DFT results

Ni2In3 (space group P-3m1, no. 164), (10-10) top surface, current along [-12-10], single crystal with fully diffuse surfaces
functional: r2SCAN + a Boltzmann size-effect model
remark: not checked against measurements; its bulk resistivity comes from a calculation that missed its lab check
square-wire resistivity at 295 K and 5 nm linewidth: 31.2 μΩ cm
square-wire resistivity at 295 K and 10 nm linewidth: 18.8 μΩ cm
square-wire resistivity at 295 K and 20 nm linewidth: 12.4 μΩ cm

unsupported 8-cation-layer slab model of the (110) surface of cubic fluorite CeO2 (Fm-3m), with 1 H2O taken up on each face per 42 Å² cell
functional: r2SCAN+rVV10
remark: this method missed its lab check
surface energy per unit area (mean of both faces, relative to the crystal and free H2O at 0 K): 1.0 J m⁻²
ΔE per adsorbed H2O with respect to the clean film (negative when adsorption is favored): -1.142 eV

amorphous mixed oxide of indium, gallium and zinc in the atomic proportions 2:1:1, O atom (bonded to 2 In and 1 Ga; 3.81 Å from the defect) at an O vacancy (charge 0; the missing O was bonded to 2 In and 1 Ga; nearest metals In at 1.6 Å, In at 1.8 Å, In at 2.7 Å, Ga at 2.8 Å and Ga at 3.4 Å)
functional: LAK on r2SCAN geometries
remark: such values missed their lab check; a learned potential made the glass
¹⁷O quadrupolar coupling constant C_Q: 4.20 MHz

isolated Ru⁰–Ba⁰ atom pair, lowest electronic state found, spin-unrestricted
functional: scalar-relativistic r2SCAN
net unpaired electron count at an internuclear distance of 1.6 Å: 0.00
net unpaired electron count at an internuclear distance of 1.8 Å: 0.00
net unpaired electron count at an internuclear distance of 2 Å: 0.00
net unpaired electron count at an internuclear distance of 2.2 Å: 2